At the HSE level, KGa3Al2SnP6 [P3m1] shows a calculated energy gap of 1.25 eV.
According to r2SCAN+U, Cu2ZnPtO4 [Cmmm] has a calculated energy gap of 1.11 eV.